Computed values

* Ga3Al10O17 in R-3m: r²SCAN heat of formation -2.89 eV/atom